DFT results

crystal; system; method; remark; barrier to hop into a neighbouring Ru vacancy [eV]
Bi-for-Ru substitution in amorphous Ru50Zr50; mean across local environments, one per site; RPBE on r2SCAN geometries; "not checked against measurements; a learned potential made the glass; only 2 sites gave a value; sites were chosen for an easy hop of the host's atom"; 0.75
Na-for-Ru substitution in amorphous Ru80P20; mean across local environments, one per site; r2SCAN meta-GGA; "not checked against measurements; a learned potential made the glass; only 1 site gave a value; sites were chosen for an easy hop of the host's atom"; 0.26
Ag-for-Ru substitution in amorphous Ru50Ti50; mean across local environments, one per site; RPBE on r2SCAN geometries; "not checked against measurements; a learned potential made the glass; only 2 sites gave a value; sites were chosen for an easy hop of the host's atom"; 0.35
Ge-for-Ru substitution in amorphous Ru37Ta37N26; mean across local environments, one per site; PBEsol on r2SCAN geometries; "not checked against measurements; a learned potential made the glass; some hops end in hardly any well; only 1 site gave a value; sites were chosen for an easy hop of the host's atom"; 1.27